At the GW (G0W0 from r2SCAN) level, an atomically thin sheet of HfVSnS6 (Cm, No. 8) (1-layer slab) shows a calculated energy gap of 1.13 eV.